Calculated properties

DLPNO-CCSD(T)/CBS//B3LYP-D4 plus ωB97M-V/SMD solvation run on aqueous cleavage of the Si-O bond of Si(OH)3-OC(O)CH3 (a cluster model of deposited SiO2) by F⁻, explicit solvation by 3 further H2O, 1 mol dm⁻³ etchant, by an associative mechanism (remark: this method missed its lab check) finished: ΔG‡ at 25 °C (maximum rise in G from the reactants or any prior minimum) = 31.0 kJ/mol, log10 of the Eyring rate constant per bond (s⁻¹) at 25 °C and 1 M etchant = 7.4